Computed values

Crystal & Space group & Case & Functional & EA [eV] \\
\hline
Li3TaO4 & C2/m & (010) surface, 7.6 Å film & GGA-PBEsol & 4.98 \\